Computed values

α-alumina, C$_{O}$–F$_{O}$ center, charge 0, spin 1/2, about C1 symmetry, nucleus: Al with 4 O at 1.82 to 2.08 Å and 1 C at 1.97 Å, 1.97 Å from the atom with the most spin by hybrid DFT (HSE06) (remark: the isotropic part lacks core polarization) => aluminum-27 A-tensor principal value closest to zero 61.0 MHz, intermediate-magnitude principal component of A(²⁷Al) 62.3 MHz, principal ²⁷Al hyperfine coupling of largest magnitude 88.4 MHz
wurtzite AlN (space group P63mc), Sr on Al's site, charge +1, spin 1, about Cs symmetry, nucleus: Al with 4 N at 1.87 to 1.90 Å, 4.5 Å from the atom with the most spin, mean of 2 alike by hybrid DFT (HSE06) (remark: the isotropic part lacks core polarization) => aluminum-27 A-tensor principal value closest to zero 1.67 MHz, intermediate-magnitude principal component of A(²⁷Al) 1.69 MHz, principal ²⁷Al hyperfine coupling of largest magnitude 4.31 MHz
diamond (carbon), Al$_{C}$–V$_{C}$ center, charge -2, spin 1/2, about C2h symmetry, nucleus: Al with 6 C at 2.00 to 2.02 Å, part of the defect, 2.02 Å from the atom with the most spin by hybrid DFT (HSE06) (remark: the isotropic part lacks core polarization) => aluminum-27 A-tensor principal value closest to zero -71.5 MHz, intermediate-magnitude principal component of A(²⁷Al) -75.3 MHz, principal ²⁷Al hyperfine coupling of largest magnitude -78.6 MHz
4H-SiC (space group P63mc), Al on Si's site next to O on C's site, 4H polytype, charge 0, spin 1/2, on the hexagonal site of C and the quasi-cubic site of Si, about C1 symmetry, nucleus: Al with 1 O at 1.94 Å and 3 C at 1.95 to 1.97 Å, part of the defect, 3.31 Å from the atom with the most spin by hybrid DFT (HSE06) (remark: the isotropic part lacks core polarization) => aluminum-27 A-tensor principal value closest to zero -0.06 MHz, intermediate-magnitude principal component of A(²⁷Al) -1.09 MHz, principal ²⁷Al hyperfine coupling of largest magnitude 4.60 MHz
zirconium silicate (space group I4$_{1}$/amd), Al$_{Si}$–N$_{O}$ center, charge +3, spin 1/2, about C1 symmetry, nucleus: Al with 4 O at 1.70 to 1.81 Å, part of the defect, 2.94 Å from the atom with the most spin by hybrid DFT (HSE06) (remark: the isotropic part lacks core polarization) => aluminum-27 A-tensor principal value closest to zero 0.83 MHz, intermediate-magnitude principal component of A(²⁷Al) -1.16 MHz, principal ²⁷Al hyperfine coupling of largest magnitude -1.27 MHz
alpha-quartz silica, Al$_{Si}$–Sn$_{Si}$ center, charge 0, spin 1/2, about C1 symmetry, nucleus: Al with 4 O at 1.69 to 1.82 Å, part of the defect, 1.82 Å from the atom with the most spin by hybrid DFT (HSE06) (remark: HSE06, which gave the structure, may spread the hole too far; the isotropic part lacks core polarization) => aluminum-27 A-tensor principal value closest to zero -24.5 MHz, intermediate-magnitude principal component of A(²⁷Al) -26.8 MHz, principal ²⁷Al hyperfine coupling of largest magnitude -27.0 MHz
monoclinic zirconia (space group P2$_{1}$/c), Al$_{Zr}$–F$_{O}$ center, charge +1, spin 1/2, on the O site with 3 Zr at a mean 2.09 Å, about C1 symmetry, nucleus: Al with 5 O at 1.85 to 1.98 Å, part of the defect, 2.93 Å from the atom with the most spin by hybrid DFT (HSE06) (remark: a lower, rearranged state exists; the isotropic part lacks core polarization) => aluminum-27 A-tensor principal value closest to zero -4.44 MHz, intermediate-magnitude principal component of A(²⁷Al) -5.55 MHz, principal ²⁷Al hyperfine coupling of largest magnitude -6.09 MHz